Calculated properties

Formula, Symmetry, System, Theory, Remark, Result
adsorbate-free InP(110), -, "reaction N2H4 → NHNH2* + H* (dissociative adsorption), surface cell area 1.47 nm²", transition-state theory on ωB97M-V//r²SCAN+rVV10, r2SCAN+rVV10 missed its lab check on barriers, "log10 of the rate of crossing the barrier in s⁻¹ (from the gas at 1 Torr, per free site, 400 °C) -1.6; log10 of the rate constant of crossing the barrier in s⁻¹ (from the adsorbed state, 100 °C) -9.7; log10 of the rate constant of crossing the barrier in s⁻¹ (from the adsorbed state, 200 °C) -5.2; log10 of the rate constant of crossing the barrier in s⁻¹ (from the adsorbed state, 300 °C) -2.2; log10 of the rate constant of crossing the barrier in s⁻¹ (from the adsorbed state, 400 °C) -0.2"
ordered Ga0.125Al0.875N, Cm, "vanadium substitutional on gallium, chemically ordered alloy", HSE06, this method missed its lab check on levels, emission width at 300 K (electron capture at charge +1) 0.68 eV